| formula | space group | theory | net moment [μB/atom] |
|---|---|---|---|
| Cs6BiH2I | Imm2 | r²SCAN+rVV10 | 0.0 |
| CoScSi | P6<sub>3</sub>/mmc, #194 | r2SCAN | 0.0 |